Simulation summary

Si₄GeSn₃ [P3m1] was studied in revTPSS, where its N(E) within ~0.4 eV of EF equals 0.053 states/eV per atom.
TaNbW6S12Se4 [Imm2] was studied in rVV10, where its N(E) within ~0.4 eV of EF equals 0.224 states/eV per atom and its energy of mixing ΔE_mix (reference states: NbW₃S₆Se₂ and TaW₃S₆Se₂, both in space group P-6m2) equals -0.232 meV/atom.
Within BLYP, the neutral Sb self-interstitial in Mn₂Cu₂Ca₃Sb₄ [P-3m1] (supercell of 33 atoms) is found to have a N(E) within ~0.4 eV of EF of 0.356 states/eV per atom, a spin polarisation of the electronic states near the Fermi level of 7.98 %, a total spin magnetic moment of the cell of 1.23 μB and a maximum local spin moment of 3.492 μB.
Within LDA, Lu substituting for La (site 2 of 2) in Pt₂La₃Ge₄ [C2/m] (11.1% Lu substitution) is found to have a N(E) within ~0.4 eV of EF of 0.554 states/eV per atom.
Within PBEsol, a neutral Ni-on-S antisite defect (next to 1 Ni and 3 Rh) in NiRh₅S₈ [I-4m2] (supercell of 28 atoms) (remark: doubtful: the cell isn't fully relaxed) is found to have a N(E) within ~0.4 eV of EF of 0.714 states/eV per atom.
Within vdW-DF-cx, Cu₃FeO₆ [Cmmm] (remark: not the ground state) is found to have a N(E) within ~0.4 eV of EF of 0.606 states/eV per atom, a spin polarisation of the electronic states near the Fermi level of 6.21 % and a maximum local spin moment of 2.970 μB.
Al substituting for Ir (13-fold site) in Ir₃Si [I4/mcm] (1 of 24 replaced) was studied in r2SCAN, where its N(E) within ~0.4 eV of EF equals 0.501 states/eV per atom.
Within rev-vdW-DF2, Zn₅Ir₆Ge [Cmmm] is found to have a N(E) within ~0.4 eV of EF of 0.498 states/eV per atom.
Within LDA, Br substituting for S in Ni₅GeS₂ [I4/mmm] (1 of 8 replaced) is found to have a N(E) within ~0.4 eV of EF of 0.635 states/eV per atom and a maximum local spin moment of 0.001 μB.
Within AM05, TiScSi [P4/nmm] is found to have a N(E) within ~0.4 eV of EF of 0.926 states/eV per atom.
Within EV93, a neutral Ta vacancy (site 1 of 2) in NaSr2Ta3O9 [P-3m1] (30-atom cell) is found to have a N(E) within ~0.4 eV of EF of 0.408 states/eV per atom.
The neutral F self-interstitial in SnAgF₆ [P-1] (supercell of 32 atoms) was studied in HSE06, where its N(E) within ~0.4 eV of EF equals 0.274 states/eV per atom.
Within r2SCAN, Fe substituting for vanadium (next to 3 Ge and 7 Si) in Mo₂V₂Ge₃Si₅ [Amm2] (1 of 6 replaced) is found to have a N(E) within ~0.4 eV of EF of 0.314 states/eV per atom.
Ta substituting for Zr (12-fold site) in Cu₄Zr₃Si₄ [C2/m] (1 of 9 replaced) was studied in PBEsol, where its N(E) within ~0.4 eV of EF equals 0.434 states/eV per atom.
Within r2SCAN, Hf2VZn [P4/mmm] is found to have a N(E) within ~0.4 eV of EF of 1.284 states/eV per atom.
Al₂Zr₂Si₂C₅ [R-3m] was studied in SG4, where its N(E) within ~0.4 eV of EF equals 0.136 states/eV per atom.
Within PBEsol, Mg10Zn2Sc [P-1] (far pair) is found to have a N(E) within ~0.4 eV of EF of 0.427 states/eV per atom and a pair binding energy (negative = bound) of -0.072 eV.
Within r2SCAN+rVV10, a neutral Fe-on-Ti antisite defect in Fe₄NbTi [F-43m] (supercell of 24 atoms) (remark: doubtful) is found to have a N(E) within ~0.4 eV of EF of 0.867 states/eV per atom, a spin polarisation of the electronic states near the Fermi level of -5.48 %, a total spin magnetic moment of the cell of 33.47 μB and a maximum local spin moment of 3.154 μB.
Within HSE06, a neutral Pb vacancy in PbZr₂O₂ [I4/mmm] (supercell of 25 atoms) is found to have a N(E) within ~0.4 eV of EF of 0.349 states/eV per atom.
AuYSi [P6₃/mmc] was studied in rVV10, where its N(E) within ~0.4 eV of EF equals 0.458 states/eV per atom.
Within PBEsol, Cl substituting for S in TiS [P-6m2] (1 of 27 replaced) is found to have a N(E) within ~0.4 eV of EF of 0.320 states/eV per atom.
Pb substituting for Ag in Al₇Ag₂La₂Sr [C2/m] (1 of 6 replaced) was studied in SG4, where its N(E) within ~0.4 eV of EF equals 0.395 states/eV per atom.
Within rMS-RPBEl, PdSrPO₅ [C2/c] is found to have a N(E) within ~0.4 eV of EF of 0.460 states/eV per atom.
Within MVS, Sc2IrInO8 [Cmmm] is found to have a N(E) within ~0.4 eV of EF of 0.361 states/eV per atom.
AlCuNb [I4mm] was studied in PBEsol, where its N(E) within ~0.4 eV of EF equals 0.408 states/eV per atom.
Lu substituting for La in CuPdLaCa [F-43m] (1 of 8 replaced) was studied in PBEsol, where its N(E) within ~0.4 eV of EF equals 0.630 states/eV per atom.
Within HSE12s, I substituting for Te in Ni2AgTe3 [P-3m1] (1 in 18) is found to have a N(E) within ~0.4 eV of EF of 0.171 states/eV per atom.
A neutral Li interstitial in TiMoTe₄ [P-6m2] (supercell of 24 atoms) was studied in rev-vdW-DF2, where its N(E) within ~0.4 eV of EF equals 0.401 states/eV per atom.
Within PBEsol, AgIr₃Sr₂Ge₄ [C222] is found to have a N(E) within ~0.4 eV of EF of 0.581 states/eV per atom.
Within optPBE-vdW, Hf₄O [Pm-3m] is found to have a N(E) within ~0.4 eV of EF of 0.759 states/eV per atom.
Sn₂GeSi [P-6m2] was studied in PBEsol, where its N(E) within ~0.4 eV of EF equals 0.080 states/eV per atom.
A neutral W vacancy in WTa₂Hf₂C₅ [R-3m] (supercell of 40 atoms) was studied in r2SCAN+SOC, where its N(E) within ~0.4 eV of EF equals 0.247 states/eV per atom.